{"compound": "Ru2Cu3Al5", "space_group": "P4/mmm", "system": "Sn substituting for Al (next to 6 Al and 8 Ru), 1 in 20", "method": "LDA", "remark": "doubtful: it includes the strain energy of another functional's geometry", "substitution energy [eV]": 1.26}